r²SCAN + T-matrix and Boltzmann transport run on MgO (Fm-3m), N on O's site, charge -1, no free-carrier scattering (remark: this method missed its lab check on dopants that give free carriers; the defect's scattering is probably a little low) finished: κ_lat(300 K) at a defect concentration of 1×10¹⁷ cm⁻³ = 53.8 W m⁻¹ K⁻¹, κ_lat(300 K) at a defect concentration of 1×10¹⁸ cm⁻³ = 53.7 W m⁻¹ K⁻¹, lattice thermal conductivity at 300 K for a defect concentration of 1 × 10¹⁹ cm⁻³ = 53.5 W m⁻¹ K⁻¹, lattice thermal conductivity at 300 K for a defect concentration of 1 × 10²⁰ cm⁻³ = 51.1 W m⁻¹ K⁻¹, lattice thermal conductivity κL (300 K, 1e21 defects/cm³) = 40.3 W m⁻¹ K⁻¹
HSE06+rVV10 on r²SCAN+rVV10 geometries run on lone Li atom on a free-standing 1H-MoS2 sheet, one layer thick, with Nb substituting for one Mo, adsorbed state, 81-atom supercell of the sheet finished: top filled electronic level, measured from the vacuum level on the side where the atom sits = -5.94 eV, E_LUMO vs. vacuum level on the side with the atom = -3.79 eV